When the etch step CF3I(g) → CF2 (on 1 Al) + F (on 1 Al) + I (on 1 Al), where the CF2 is held only through its F, with no bond from its C to the surface (CF3I breaking its C-I bond) on clean AlN(10-10) (0.93 nm² slab model) is calculated with RPBE//r2SCAN+rVV10 (remark: not checked against measurements; a far lower form of the product probably exists), the product energy minus the sum of the isolated reactant energies is -0.02 eV.

When a Si dangling bond with back-bonds to two Si and one Ge near the interface between the HfO2/SiO2 bilayer and Si0.75Ge0.25(001) pseudomorphic to Si (0.4 Å into the Si0.75Ge0.25 from interface 1, the upper (001) face of Si0.75Ge0.25 against SiO2, total charge 0, reaction: Si• + HCl → Si-Cl + H) is calculated with RPBE (remark: one path at one site in one model; an end point may not be fully relaxed; not checked against measurements), the reaction energy for infinitely separated reactants and products is 0.87 eV.

When an O vacancy near the HfO2/In-terminated InP(001) interface (2.1 Å into the amorphous HfO2 from interface 1, the upper cation-terminated (001) face of InP against HfO2, at a site bonded to 3 Hf, Fermi level at the VBM of InP, against O2 molecules) is calculated with HSE (remark: one site in one model; not checked against measurements), the E_f (q = +1) is 3.28 eV.

We ran DFT-LDA on antipolar orthorhombic (Pbca) Hf0.5Zr0.5O2 with Be on 3.12% of the cation sites and compensating vacancies on 1.56% of the O sites (clamped to the polar phase's (001) plane at +2% biaxial strain, in its own lowest orientation, one quasi-random Zr16Hf15BeO63 cell) (remark: not checked against measurements) and found that its pseudocubic lattice parameter, shortest axis is 4.888 Å, its intermediate pseudocubic lattice parameter is 5.095 Å and its longest pseudocubic lattice constant is 5.294 Å.

We ran HSE06-D3(BJ)//r2SCAN+rVV10 with a ωB97M-V cluster correction on the etch step (*N)3Si(NH2) + HF(g) → (*N)2SiF(NH2) + *NH (HF breaking the Si-N back bond) on β-phase Si3N4 (10-10) surface functionalized with NH2 at 4.5 groups/nm² and NH at 4.5 groups/nm² (1.32 nm² slab model) (remark: not checked against measurements) and found that its energy of adsorption before reaction (negative = favourable) is -0.85 eV and its product energy minus the sum of the isolated reactant energies is -0.45 eV.

We ran G0W0@ωB97X-D3(BJ)//ωB97X-D3(BJ) on gaseous AlMe(Me-amd) (name: (N,N'-dimethylacetamidinato)(methyl)aluminium) (remark: not checked against measurements) and found that its binding energy of the occupied level numbered 1 from the HOMO, degenerate sets counted once is 6.3 eV, its binding energy of the occupied level numbered 2 from the HOMO, degenerate sets counted once is 8.4 eV, its binding energy of the occupied level numbered 3 from the HOMO, degenerate sets counted once is 9.6 eV, its binding energy of the occupied level numbered 4 from the HOMO, degenerate sets counted once is 9.9 eV, its binding energy of the occupied level numbered 5 from the HOMO, degenerate sets counted once is 11.6 eV and its binding energy of the occupied level numbered 6 from the HOMO, degenerate sets counted once is 12.1 eV.

We ran B3LYP-D4/C-PCM on the first transition state in the aqueous cleavage of the Zr-O bond of ZrF3-OSi(OH)3 (a cluster model of a silicate of Zr) by H3PO4 (3 further explicit waters, etchant at 1 mol/L, a path on which the metal first binds the new group; at this point: Zr-O forms) and found that its distance between the central Zr and the leaving O is 2.027 Å, its magnitude of the imaginary vibrational frequency is 65 cm⁻¹, its incipient Zr–O bond length is 3.074 Å and its angle θ between the incipient bond and the bond to the leaving group (LG) is 80 °.

We ran HSE on a Si dangling bond (backed by three O) with added SH near the interface of SiO2 on Si0.75Ge0.25(110) strained to Si (4.3 Å into the a-SiO2 from interface 2) (remark: one site in one model; the site was built around H, so may be tight; a lower structure may be missing; not checked against measurements) and found that its SH binding energy (positive = bound) vs. the free radical, charge state 0 before and after is 3.62 eV, its E_bind (> 0 for bound) with respect to free SH•, E_F at VBM(Si0.75Ge0.25) is 3.05 eV, its SH binding energy vs. the free radical, positive when bound, E_F at Si0.75Ge0.25 mid-gap is 3.50 eV and its binding energy (bound if positive) w.r.t. the free SH radical, n-type limit with E_F at the CBM of Si0.75Ge0.25 is 3.62 eV.

We ran HSE on Bi substituting for In in cubic In2O3 (net charge +1, electron spin 1/2, host In site with 6 bonds to O averaging 2.19 Å, symmetry close to C2) and found that its total net spin on bismuth atoms is 0.19 electrons, its total net spin on indium atoms is 0.01 electrons and its total net spin on oxygen atoms is 0.80 electrons.

We ran ωB97X-D3(BJ) on the gas-phase abstraction Ni(N,N,N',N'-tetramethylethylenediamine)Cl2 + OH → Ni(CH3N(CH2)CH2CH2N(CH3)CH3)Cl2 + H2O (tmeda: tetramethylethylenediamine) and found that its newly formed O–H bond distance in product 2 is 0.96 Å, its Mayer bond order between the newly bonded O and H atoms in the second product is 1.00 and its Hirshfeld charge on O in the second product is -0.33 e.

We ran r²SCAN on the O vacancy complexed with Al substituting for Sc in cubic Sc2O3 (Ia-3) (lowest-energy configuration for each charge state) (remark: not checked against measurements) and found that its lowest principal value of the force dipole tensor at defect charge q = +2, Fermi level at the top of the valence band (positive when it dilates the crystal) is -10.4 eV, its median eigenvalue of P_ij for q = +2 and E_F = E_v (positive = lattice expansion) is -6.2 eV and its highest principal component of the elastic dipole tensor, P_max (charge state +2, Fermi level at the valence band maximum, positive for expansion of the host) is -0.3 eV.

When the recoil ejection of AlCl3 from the surface of rearranged amorphous Al2O3 with OH, then modified by adding 5.4 HCl per nm² (single 5.273 eV recoil event, entire AlCl3 fragment knocked perpendicularly away from the surface, initially held by 1 Al–O bond with its Al atom 1.57 Å lower than the highest atom, lateral cell area 1.11 nm², 0 K) is calculated with r2SCAN molecular dynamics (remark: may be off, as the trajectory didn't conserve energy well; a learned potential made the glass), the out-of-plane translational kinetic energy of the AlCl3 group at time 19.3 fs is 4.21 eV, the out-of-plane translational kinetic energy of the AlCl3 group at time 41.8 fs is 2.66 eV, the out-of-plane translational kinetic energy of the AlCl3 group at time 73.3 fs is 1.09 eV, the out-of-plane translational kinetic energy of the AlCl3 group at time 158.8 fs is 0.03 eV, the out-of-plane translational kinetic energy of the AlCl3 group at time 337.3 fs is 0.07 eV and the out-of-plane translational kinetic energy of the AlCl3 group at time 464.8 fs is 0.17 eV.

When Y substituting for Ga in luzonite-type Ga0.75Al0.25As (ordered alloy, at the chemical-potential limit that minimizes the defect formation energy, μ_Y = -2.73 eV and μ_Ga = 0 eV referenced to the elements) is calculated with r2SCAN with HSE06 band edges (remark: not checked against measurements), the formation energy E_f of the defect with charge 0 for a Fermi level at the top of the valence band is 2.25 eV and the formation energy (E_F = E_g/2) is 2.25 eV.

We ran r²SCAN on an O atom (bonded to 2 In and 2 Ga; 3.35 Å from the defect) at an O vacancy with one H 2.2 Å away (charge -1; as H on metal; the missing O was bonded to 2 In and 1 Ga; the metals nearest to the vacant site are In at 1.4 Å, In at 1.9 Å, Ga at 2.9 Å, Zn at 3.0 Å and Ga at 3.1 Å) in InGaZnO4 in a low-density amorphous state at 5.53 g/cm³ (remark: such values missed their lab check; a learned potential made the glass; it may ionize in a larger cell; metals trap two of the electrons, and in HSE06 such forms are almost never as stable as charge +1) and found that its ¹⁷O quadrupole coupling C_Q (eQV_zz/h) is -2.96 MHz and its electric field gradient asymmetry parameter is 0.66.

When the gas-phase dissociative ionization e⁻ + NbF4(OtBu) → NbF3(OtBu)⁺ + F + 2 e⁻ is calculated with ωB97M-V//ωB97X-D3(BJ) (remark: not checked against measurements), the 0 K thermochemical threshold energy is 12.16 eV.

We ran PW6B95-D3(BJ)//ωB97X-D3(BJ) on the reactant complex of the gas-phase oxidative addition Cu(acac) + N2H4 → Cu(acac)(NH2)2 (singlet; acac: acetylacetonate) (remark: not checked against measurements) and found that its relative enthalpy ΔH at 298 K (isolated reactants taken as zero) is -115.4 kJ/mol.

We ran r2SCAN+rVV10 on the band of the rock of CH3 bonded to C (the highest in wavenumber of 5 such; 2 modes per cell) at the reacting site after the step O-SiMe3* + [AlMe2(OiPr)]2 → O-Al2Me3(OiPr)2* + SiMe4 (earlier: SiMe3(NMe2) binds at O-H and loses NMe2 as HNMe2) on Q³ α-cristobalite SiO2(101) surface (4.9 SiOH nm⁻²) (A_cell = 1.6 nm²) (remark: the product may have lower forms) and found that its share of the assigned vibration in the band is 69 %.

We ran r²SCAN on platinum impurity atoms dissolved in MoP (P-6m2) (Δμ_i ≤ 0 and vacancy E_f ≥ 0 as the only bounds on the rich limits, no limits from other compounds) (remark: this method missed its lab check; this route is in doubt) and found that its equilibrium E_a for Mo-vacancy-assisted diffusion from the ground-state site, Mo-rich is 6.18 eV and its equilibrium E_a for Mo-vacancy-assisted diffusion from the ground-state site, P-rich is 4.33 eV.

When an O atom (bonded to O and Hf of the surface; accepting an H bond from O) of adsorbed atomic O on (001)-oriented monoclinic HfO2 after surface hydroxylation (7.6 × 10¹⁴ OH/cm² in bridging sites) (adsorption density 0.95 nm⁻²) is calculated with r2SCAN ΔSCF on r2SCAN+rVV10 geometries (remark: not checked against measurements; less sure, as electrons probably drifted into a level that the hole pulls down), the O 1s binding energy shift relative to O bonded to 2 H in gas-phase H2O is -3.17 eV and the core-hole screening part of the O 1s CLS relative to O coordinated to 2 H in an isolated H2O molecule is -3.86 eV.

We ran r²SCAN on Ag on Ga's site in CuAu-I ordered InGaAs2 (P-4m2) (In and Ga in alternate (001) planes (the real alloy is mostly random), charge -2, atom: In with 4 As at 2.58 to 2.64 Å, 4.2 Å from the defect) and found that its ground-state q_Bader(In) is 0.70 e and its Δq_Bader(In) relative to the pristine bulk is -0.01 e.

We ran HSE on Mo substituting for Ga in cubic GaAs (net spin moment: 2 μB for charge +1, 1 μB for charge 0) (remark: the spin is unsure; such values missed their lab check) and found that its reorganisation energy λ for q = +1, starting at the q = 0 equilibrium geometry is 0.07 eV, its Huang–Rhys factor in charge state +1, starting from the geometry of charge state 0 is 3.3, its effective harmonic phonon energy of the q = +1 potential energy curve in the +1/0 configuration coordinate diagram is 20 meV, its reorganisation energy λ for q = 0, starting at the q = +1 equilibrium geometry is 0.07 eV, its Huang–Rhys factor in charge state 0, starting from the geometry of charge state +1 is 3.3 and its effective harmonic phonon energy of the q = 0 potential energy curve in the +1/0 configuration coordinate diagram is 20 meV.

We ran r²SCAN on Rh substituting for In in zinc-blende InP (F-43m) (net spin moment: 0 μB for charge +2, 1 μB for charge +1) and found that its mass-weighted lattice relaxation ΔQ between the +2 and +1 charge states is 2.30 amu^½ Å and its largest atomic displacement between the +2 and +1 charge states is 0.11 Å.

We ran r2SCAN+rVV10 on one C atom on a suspended h-BN monolayer with a B-centred tetravacancy (the B and its three nearest neighbours removed) (remark: r2SCAN+rVV10 missed the one such barrier measured; bonds of the sheet break open; the top is no saddle, but the path's highest minimum) and found that its energy of the membrane-crossing transition state relative to the separated atom and sheet is -6.05 eV and its transmission transition-state energy referenced to the adsorbed atom on the undefected layer is -4.99 eV.

We ran r²SCAN on C diffusion along the coincidence interface of Rh(111) with TiN(001) (surface cell ratio 16:11, misorientation 4.3°, ε1 = 2.4% and ε2 = -0.8% in TiN) (remark: this method missed its lab check; an idealized interface) and found that its segregation energy referenced to the solute's lowest-energy site in bulk Rh (negative values favor segregation) is -0.66 eV.

We ran GGA-PBEsol on Σ3 (111)[1-10] symmetric tilt grain-boundary diffusion of the substitutional Ni–vacancy pair, vacancy on Ru sites, in CsCl-type RuAl (remark: not checked against measurements) and found that its defect segregation energy with respect to bulk RuAl (negative = bound) is -0.92 eV.

When a Zn atom (bonded to 4 O; 4.00 Å from the defect) at interstitial H (charge -1; as H on metal; nearest metals Zn at 1.6 Å, In at 1.9 Å, Ga at 3.4 Å, Zn at 3.5 Å and Zn at 3.5 Å) in amorphous In-Ga-Zn-O (In:Ga:Zn = 2:1:2) is calculated with LAK on r2SCAN geometries (remark: such values missed their lab check; a learned potential made the glass; usually not the lowest form at this charge), the QCC C_Q for Zn-67 is -17.4 MHz.

When Fe on Ga's site next to Li on Ga's site in β-Ga2O3 (C2/m) (charge -2, spin 5/2, on the Ga site with 6 O at a mean 2.00 Å and the Ga site with 6 O at a mean 2.00 Å, about C1 symmetry, nucleus: Fe with 6 O at 1.86 to 2.24 Å, part of the defect and with the most spin) is calculated with HSE (remark: transition-metal guests' couplings missed their lab check; the orbital term is left out, and may be large), the ⁵⁷Fe isotropic HFC constant is -20.7 MHz and the iron-57 axial hyperfine constant (A∥ − A_iso)/2 is 0.11 MHz.

We ran HSE06 ΔSCF on r2SCAN geometries on an O atom (neighbours Zn at 1.94 Å (which has 3 O), Zn at 2.01 Å (4 O), Zn at 2.02 Å (4 O), Zn at 2.15 Å (4 O); 1.52 Å from the defect) at an O vacancy (charge +2; the missing O was bonded to 4 Zn; nearest metals Zn at 1.8 Å, Zn at 1.9 Å, Zn at 2.0 Å, Zn at 2.1 Å and Zn at 3.0 Å) in amorphous In-Zn oxide (In:Zn = 1:3) (remark: not checked against measurements; a learned potential made the glass; without the cell's charged background, about 0.2 eV higher per unit of positive charge) and found that its O 1s core-level shift (CLS) from the mean O binding energy in the pristine film is 0.60 eV.

When O_i near the a-Al2O3/a-InGaZnO4 interface (site 3.0 Å into a-InGaZnO4 as measured from interface 2, bonding partners 1 In + 1 O + 1 Zn and 1 Al + 2 In + 1 Zn in charge states 0 and -2, respectively) is calculated with HISS (remark: one site in one model; a metastable level in HSE06; the glass itself may hold the carrier; not converged with the cell's size; its depth differs with its charge; the same calculation in HSE06 missed its lab check), the 0/-1 trap level above the valence band edge of amorphous InGaZnO4 is 2.57 eV.

When MoO2Br2* → MoO2Br* + Br* on the Si-terminated Mo3Si(110) surface with 7.4 CH3/nm² preadsorbed (lateral cell area: 1.35 nm²) is calculated with harmonic transition-state theory on rev-vdW-DF2 (remark: this method missed its lab check on clean surfaces' barriers; the surface itself rearranges; the layer rearranges into a higher form than its reference, and a lower one may exist; the layer has a lower arrangement that the search missed; may be too fast, as any rise to the separated fragments isn't counted), the base-10 logarithm of the forward reaction rate constant in s⁻¹ at 200 °C is 5.7, the base-10 logarithm of the forward reaction rate constant in s⁻¹ at 300 °C is 6.9 and the base-10 logarithm of the forward reaction rate constant in s⁻¹ at 400 °C is 7.7.

We ran HSE06-D3(BJ) on r2SCAN+rVV10 geometries on one He atom on free-standing monolayer 1H-MoSe2 with one Se vacancy in the upper face (in its physisorption well on the upper side) and found that its calculated E_gap(Γ) for a sheet supercell of 80 atoms is 1.59 eV.

When an O atom (bonded to 3 In and 1 Zn; 3.36 Å from the defect) at an O vacancy holding two H (charge 0; as two H on metals; the missing O was bonded to 4 In; nearest metals In at 2.1 Å, In at 2.2 Å, In at 2.5 Å, In at 2.5 Å and Ga at 3.6 Å) in amorphous In-Ga-Zn-O (In:Ga:Zn = 3:1:2) is calculated with r²SCAN (remark: such values missed their lab check; a learned potential made the glass), the ¹⁷O quadrupole coupling C_Q (eQV_zz/h) is -2.41 MHz and the electric field gradient asymmetry parameter is 0.59.